Computed values

crystal & space group & case & method & remark & result \\
\hline
PtPd2Hg & C2/m & (010) surface, 8.7 Å film & vdW-DF-C09 & - & density of electronic states g(E) within roughly 0.2 eV on either side of the Fermi level 1.111 states/eV per atom \\
MgCdZn2S4 & P3m1 & (11-20) surface, 9.8 Å film & r2SCAN & - & calculated electronic band gap 2.84 eV \\
NbW2Si6 (niobium tungsten silicide) & C2/m & (001) surface plane, film 4.5 angstroms in thickness & PBE & - & WF 4.77 eV \\
W2AlN (tungsten aluminum nitride) & P6_3/mmc & - & PBEsol & - & density of electronic states g(E) within roughly 0.4 eV on either side of the Fermi level 0.553 states/eV per atom \\
MgZnO2 (magnesium zinc oxide) & Pmmn & (010) surface plane, film 6.4 angstroms in thickness & revPBE+D3(BJ) & doubtful: it includes the strain energy of another functional's geometry & γ_surf 1.54 J m-2 \\
SnSiS2Se2 & P1 & - & r2SCAN & doubtful: it includes the strain energy of another functional's geometry & energy of mixing ΔE_mix (reference states: SiSSe and SnSSe, both in space group P1) -16.35 meV/atom \\
ZrTa2C3 (zirconium tantalum carbide) & Immm & (010) surface plane, film 6.8 angstroms in thickness & PBE & - & γ_surf 1.49 J m-2 \\
HgZnSeTe & P3m1 & - & PBE+D3(BJ) & - & C44 11.56 GPa; Poisson's ratio (Voigt–Reuss–Hill average) 0.381; longitudinal wave speed c_L in a polycrystal 3.247 km/s; transverse sound velocity v_t of the polycrystalline aggregate 1.423 km/s; Debye temperature from elastic wave velocities 155.2 K \\
B5NP4 & Cm & neutral V_P (site 1 of 4), 30-atom host supercell, chemical potentials taken from the elemental phases & PBE+D3(BJ) & doubtful: it includes the strain energy of another functional's geometry & defect formation enthalpy ΔH_f 5.00 eV \\
zinc-blende AlP & F-43m & - & PET-OMat-S (machine-learned potential) & - & mean atomic volume 20.9 A^3/atom \\
MoCrSi2 (molybdenum chromium silicide) & P2_1 & (001) surface plane, film 14.1 angstroms in thickness & RPBE & doubtful & density of electronic states g(E) within roughly 0.2 eV on either side of the Fermi level 0.833 states/eV per atom \\
SrPdPtAs2 (strontium palladium platinum arsenide) & P4/nmm & (110) surface plane, film 6.6 angstroms in thickness & PBEsol & - & γ_surf 0.91 J m-2 \\